Calculations on Sb4Se3S3 (P21/m) with r2SCAN+rVV10 yield an elastic constant (C44) of 5.6 GPa, an elastic constant (C55) of 15.7 GPa, an elastic constant (C66) of 26.6 GPa, an elastic constant (C15) of 1.0 GPa, an elastic constant (C25) of -0.1 GPa and an elastic constant (C35) of 0.1 GPa.